DFT results

wurtzite aluminum nitride in P6₃mc, Se atom occupying a N lattice site, charge 0, spin 1/2, about Cs symmetry, nucleus: Al with 4 N at 1.86 to 1.90 Å, 4.96 Å from the atom with the most spin, mean of 2 alike by HSE06 (remark: the isotropic part lacks core polarization) -> principal ²⁷Al hyperfine value (smallest in size) 38.1 MHz, principal ²⁷Al hyperfine value (middle in size) 38.2 MHz, principal ²⁷Al hyperfine value (largest in size) 42.8 MHz